a learned potential, on a structure that the potential relaxed and DFT didn't predicts that Na2Sn2TeO8 (C2/m) has a volume after relaxation with a machine-learning interatomic potential instead of DFT of 13.54 Å³/atom, a formation energy from a machine-learning potential on its own relaxed structure without DFT relaxation of -1.729 eV atom⁻¹ and an energy relative to competing phases from a machine-learning potential, on a geometry optimized with the potential but not with DFT of 93 meV atom⁻¹.

r²SCAN gives Mg3Zr2Cl2F12 (C2/m) a cell volume per atom of 17.1 Å³/atom.

r2SCAN+rVV10 predicts that Tl2ReCl6 (Fm-3m) has a maximum spin polarization of the current over all directions of 0.0 %, a maximal altermagnetic spin-splitting energy of 0.00 eV and a mean altermagnetic band splitting of 0.000 eV.

r²SCAN predicts that Y2Pt2In (Cmmm) (NM calculation) has an E_form of -1.15 eV atom⁻¹.